Calculated properties

amorphous Al2O3 on an amorphous InGaZn4O7 substrate, O atom (bonded to 2 Al at 1.79 to 1.83 Å and 1 Zn at 2.11 Å; 4.1 Å from the defect's centre; 0.6 Å into the amorphous Al2O3 from the interface) at an O vacancy with 2 N in place of 2 O beside it (charge +2; 1.2 Å into the amorphous Al2O3 from the interface) in a stack
functional: PBEsol ΔSCF on HSE06 geometries
remark: atoms' shifts narrowly missed their lab check; one small model of the interface; includes a wider rearrangement of the stack; includes this model's interface dipole
O 1s BE shift (reference: mean peak position inside the amorphous InGaZn4O7, defect absent): 0.97 eV
initial-state contribution to the O 1s core-level shift relative to the mean line position inside defect-free amorphous InGaZn4O7: 0.15 eV
total minus initial-state O 1s BE shift, both measured from the mean line inside the amorphous InGaZn4O7 with the defect absent: 0.82 eV